Simulation summary

Calculations on tetragonal Al4As2PSb (space group I-42m) with GFN1-xTB (tight binding) yield a C44 of 40.86 GPa, a Voigt-Reuss-Hill Poisson ratio ν_VRH of 0.320, a hardness (Vickers, empirical estimate) of 4.358 GPa, a longitudinal wave speed c_L in a polycrystal of 5.334 km s⁻¹, an aggregate shear-wave velocity V_S of 2.747 km s⁻¹ and an elastic Debye temperature θ_D of 325.5 K.